First-principles data

| compound | system | theory | remark | core-level O 1s binding-energy shift (relative to its element's mean in the defect-free film) [eV] |
|---|---|---|---|---|
| a-InGaZnO4 (low density, 5.53 g/cc) | O atom (neighbours Ga at 1.80 Å (which has 4 O), In at 2.09 Å (5 O), In at 2.23 Å (6 O); 2.73 Å from the defect) at an O vacancy holding two H (charge 0; as two H on metals; the missing O was bonded to 2 In and 1 Zn; nearest metals In at 2.0 Å, Zn at 2.1 Å, In at 2.1 Å, Zn at 3.6 Å and Zn at 3.6 Å) | LAK ΔSCF on r²SCAN geometries | not checked against measurements; a learned potential made the glass | -0.28 |